DFT results

At the PBE0-D3(BJ)//ωB97X-D3(BJ) level, gaseous MoO2H⁻ (triplet, anion of: hydridodioxomolybdenum) (remark: the singlet is spin-contaminated, so the true gap is probably about twice this) shows an electronic energy of the singlet relative to the triplet of 0.25 eV. At the TASK on r2SCAN geometries level, P-4m2 Si<sub>3</sub>Ge doped with 1.5×10²¹ cm⁻³ Te (4.17% of the Si sites) (ordered alloy, periodic array of neutral dopants, site beside 2 Si and 2 Ge, at the undoped r2SCAN lattice, site symmetry mm2, no spin-orbit coupling) (remark: not checked against measurements; another form is close in energy, and other methods may prefer it) shows a Fermi level above the conduction band edge (undoped host with as many electrons in rigid bands) of 0.806 eV and a density of states at the Fermi level (undoped host with as many electrons in rigid bands) of 9.1e+21 per eV per cm³. At the r2SCAN+rVV10//rev-vdW-DF2 level, the reaction MoCl4* → MoCl3* + Cl* on Si-terminated tetragonal MoSi2(112) (remark: the same calculation in rev-vdW-DF2 missed its lab check; the barrier may be too low, as DFT didn't follow the whole path; it probably has a faster way to split) shows an activation barrier from the adsorbed reactant of 0.02 eV and an energy of the transition state relative to the gas-phase reactant of -2.69 eV. According to LAK on r2SCAN geometries, an In atom (bonded to 6 O; 3.63 Å from the defect) at interstitial H (charge -1; as a hydroxyl; nearest metals Ga at 2.7 Å, In at 2.7 Å, In at 2.8 Å, In at 2.9 Å and In at 3.1 Å) in amorphous In-Ga-Zn-O (In:Ga:Zn = 2:2:1) (remark: such values missed their lab check, which had only other elements; a learned potential made the glass; metals trap two of the electrons, and in HSE06 such forms are almost never as stable as charge +1) has a quadrupole coupling C_Q of ¹¹⁵In of -158 MHz.